First-principles data

SrY₂In₃ (space group P4/mmm) by r2SCAN => density of states at the Fermi level 0.60 per eV per atom
Sr₃Mg₅Zn₆ (space group Immm) by r2SCAN => density of states at the Fermi level 0.43 per eV per atom
ScPtIn₅ (space group P4/mmm) by r2SCAN => density of states at the Fermi level 0.40 per eV per atom
Ba₅Se₄Br (space group Immm) by r²SCAN+rVV10 => density of states at the Fermi level 0.26 per eV per atom
Pd₂AgSi₄ (space group R-3m) by r2SCAN => density of states at the Fermi level 0.33 per eV per atom
WPt6Cu5 (space group Cmmm) by r2SCAN => density of states at the Fermi level 0.48 per eV per atom
CuAg₂Zn₆ (space group C2/c) by r2SCAN => density of states at the Fermi level 0.21 per eV per atom
BiMg₂O₄ (space group C2/m) by r2SCAN => density of states at the Fermi level 0.18 per eV per atom
Cu₂AgAu₂Ga₂ (space group C2/m) by r2SCAN => density of states at the Fermi level 0.25 per eV per atom
TaNiRhIr (space group Pmmm) by r2SCAN => density of states at the Fermi level 0.36 per eV per atom
ScZr4Ti (space group P-1) by r2SCAN => density of states at the Fermi level 0.80 per eV per atom
BaAgSn2 (space group Cmcm) by r2SCAN => density of states at the Fermi level 0.35 per eV per atom
V₃Cr₃Mn₂ (space group Pmmm) by r2SCAN => density of states at the Fermi level 0.49 per eV per atom
HfTa₂Ru (space group Immm) by r2SCAN => density of states at the Fermi level 0.45 per eV per atom
Ba₆AlSb₂ (space group P-62m) by r²SCAN+rVV10 => density of states at the Fermi level 0.58 per eV per atom
MgZr6Zn2 (space group C2/m) by r2SCAN => density of states at the Fermi level 0.87 per eV per atom